{"compound": "Sc3ZrNi2", "space_group": "P4/mmm", "system": "on the lattice of Sc3ZrPd2", "method": "WC", "calculated VBM–CBM gap [eV]": 0.0}
{"compound": "beta-PbO", "space_group": "Pbcm, no. 57", "method": "HSE06+D3(BJ)", "calculated VBM–CBM gap [eV]": 3.0, "experimental value": "band gap = 2.7 eV (β-PbO massicot, orthorhombic)"}
{"compound": "ordered InP0.5As0.5", "space_group": "P3m1, no. 156", "method": "LDA", "calculated VBM–CBM gap [eV]": 0.0}
{"compound": "In6PBi2Sb3", "space_group": "Cm", "system": "+3% uniaxial strain along [001]", "method": "rev-vdW-DF2", "calculated VBM–CBM gap [eV]": 0.0}